Simulation summary

ZnSnSi2O6 (C2/c) | r2SCAN | effective hole mass along a direction tilted 3° from the c axis: 2.2 m_e | hole eff. mass (3° from bc-plane normal): 19 m_e | mh* along b: 22 m_e
Li4WO5 (P-1, No. 2) | r2SCAN | mean Bader atomic volume of lithium: 2.9 Å3 | mean Bader atomic volume of tungsten: 8.5 Å3 | mean Bader atomic volume of oxygen: 13.7 Å3
TiNbPt2 (P4/mmm, No. 123) | r2SCAN | ωp: 5.94 eV | RMS Fermi velocity: 5.85 ×10⁵ m/s | ρ·λ: 8.67 ×10⁻¹⁶ Ω m² | minimum unscreened plasma frequency: 5.93 eV | max. plasma freq.: 5.97 eV | ρλ along the most favorable axis: 8.64 ×10⁻¹⁶ Ω m²
Ba3Rh8B6 (Fmmm, No. 69) | r2SCAN | CIELAB lightness L*: 73 | CIELAB red-green coordinate a*: 2 | CIELAB yellow-blue coordinate b*: 4 | chroma C*: 5
MnTeS (F-43m, No. 216) | r2SCAN | Pugh's ductility index (B/G): 1.96 | longitudinal sound velocity vL: 3.40 km s⁻¹ | vt: 1.88 km s⁻¹ | Debye sound velocity vD: 2.09 km s⁻¹ | θD: 218 K | lower limit of lattice thermal conductivity: 0.49 W/mK
RbSrScF6 (Imma, No. 74) | HSE06 | calculated Eg: 8.33 eV
Zr5CSb3 (P6_3/mcm, No. 193) | r2SCAN | heat of formation: -0.88 eV atom⁻¹
K2HfGe2O7 (C2/c) | r2SCAN | valence-band separation Ev1 − Ev2: 0.00 eV
Na2Al2Te3S (C2) | r2SCAN+rVV10 | dNN(Al–S): 2.26 angstrom | dNN(Al–Te): 2.61 angstrom | dNN(Na–S): 2.79 angstrom
Sr4MgV3O12 (I4/mmm, No. 139) | r2SCAN+U | energy above the ground-state hull: 80 meV/atom | mass per unit volume: 5.17 g/cm3
AgRhIrO6 (P-31c, No. 163) | r2SCAN | occupation n_2p per O atom: 4.8 | band center ε_2p − EF of occupied O states: -4.08 eV
Mg30CoNbO32 (P4/mmm, No. 123) | r2SCAN+U | V/N: 9.4 A^3/atom